First-principles data

PBEsol run on KAsHf2O6 (space group Amm2), at 6 GPa finished: V/N = 13.2 Å³ per atom
r²SCAN+rVV10 run on ZrCrSb (space group Pnma), +0.8% uniaxial strain along [010] finished: total magnetic moment per atom = 0.00 μB/atom
GAM run on Hf5C4P (space group Immm) finished: enthalpy of formation = -0.34 eV atom⁻¹
PBEsol run on TaCo2Al (space group Fm-3m), +1% biaxial strain in the (110) plane finished: orbital moment of the most magnetic element = 0.054 μB, energy relative to the unstrained structure = 3.025 meV/atom, mean in-plane stress (negative in compression) = 3.944 GPa
rSCAN run on KNa2P (space group R3m) (remark: doubtful: it includes the strain energy of another functional's geometry) finished: enthalpy of formation = -0.37 eV atom⁻¹
r²SCAN+rVV10 run on Fe3Al4 (space group I4/mmm) finished: N(E) within ~0.2 eV of E_F = 0.592 states/eV per atom, spin polarization near the Fermi level = -39.76 %, largest on-site spin moment = 2.451 μB
PET-MAD-S 1.6 (machine-learned potential) run on HfV2WO10 (space group P4) finished: polycrystalline shear modulus in the Voigt-Reuss-Hill approximation = 53.18 GPa, Hill Young's modulus E_H = 129.3 GPa, elastic modulus C11 = 195.2 GPa, elastic modulus C12 = -5.20 GPa, elastic modulus C13 = 29.74 GPa, elastic modulus C33 = 183.6 GPa
r²SCAN+rVV10 run on ordered PbZnS1.75Se0.25 (space group P3m1) finished: unit-cell edge length a = 3.914 Å, unit-cell edge length c = 31.42 Å, density = 5.552 g/cm³, mean NN distance = 2.500 Å